Q: What does r2SCAN on HSE06 geometries give for Zr-site Ir in monoclinic ZrO₂ (charge 0, spin 1/2, about C1 symmetry, nucleus: O with 1 Ir at 1.98 Å and 2 Zr at 2.08 to 2.11 Å, 1.98 Å from the atom with the most spin)?
A: The oxygen-17 quadrupole coupling constant (QCC) is -5.30 MHz and the Voronoi atomic spin population ρ is 0.023 electrons.

Q: What does r2SCAN on HSE06 geometries give for Hf-site Tc in baddeleyite-type HfO₂ (charge -1, spin 1, about C1 symmetry, nucleus: O with 1 Tc at 2.00 Å and 2 Hf at 2.04 to 2.07 Å, 2.0 Å from the atom with the most spin)?
A: The oxygen-17 quadrupole coupling constant (QCC) is -2.34 MHz and the Voronoi atomic spin population ρ is 0.072 electrons.

Q: What does r2SCAN on HSE06 geometries give for Hf-site Co in HfZrO₄ [Pc] (polar orthorhombic phase, Hf and Zr in alternate (001) planes, charge -1, spin 2, about C1 symmetry, nucleus: O with 1 Hf at 2.10 Å, 2 Zr at 2.11 to 2.23 Å and 1 Co at 2.22 Å, 2.22 Å from the atom with the most spin)?
A: The oxygen-17 quadrupole coupling constant (QCC) is -1.07 MHz and the Voronoi atomic spin population ρ is 0.085 electrons.

Task: estimate the r2SCAN on HSE06 geometries result for the complex formed by O-site F and Al-site C in corundum (Al₂O₃) (charge +1, spin 1/2, about C1 symmetry, nucleus: O with 1 C at 1.39 Å and 3 Al at 1.97 to 2.19 Å, 1.39 Å from the atom with the most spin).
Answer: oxygen-17 quadrupole coupling constant (QCC) -8.99 MHz and Voronoi atomic spin population ρ 0.065 electrons

Q: What does r2SCAN on HSE06 geometries give for Hf-site Mn in HfSiO₄ [I4₁/amd] (charge 0, spin 3/2, about C2v symmetry, nucleus: O with 1 Si at 1.65 Å, 1 Mn at 1.92 Å and 1 Hf at 2.37 Å, 1.92 Å from the atom with the most spin, mean of 2 alike)?
A: The oxygen-17 quadrupole coupling constant (QCC) is -5.08 MHz and the Voronoi atomic spin population ρ is 0.018 electrons.